zinc-blende boron monoarsenide, Co replacing B (Co(B)) by DFT (r2SCAN) (remark: this charge state isn't settled) → Q_Bader(Co), q = -1 0.26 e